{"formula": "Au3Sb2", "sg": "#164", "case": "(10-11) face, 9.5 Å film", "xc": "r²SCAN", "remark": "doubtful: it includes the strain energy of another functional's geometry", "specific surface energy [J m-2]": 0.35}
{"formula": "BiKSeTe", "sg": "#160", "case": "(11-20) face, 10.9 Å film", "xc": "LDA", "remark": "doubtful: it includes the strain energy of another functional's geometry", "specific surface energy [J m-2]": 0.49}
{"formula": "AlB2-type molybdenum diboride", "case": "(11-20) face, 4.5 Å film", "xc": "optB86b-vdW", "remark": "doubtful: it includes the strain energy of another functional's geometry", "specific surface energy [J m-2]": 2.67}
{"formula": "LaPdSb2", "sg": "P4/nmm", "case": "(100) surface, 4.5 Å film", "xc": "PET-OMAD-S (machine-learned potential)", "specific surface energy [J m-2]": 0.73}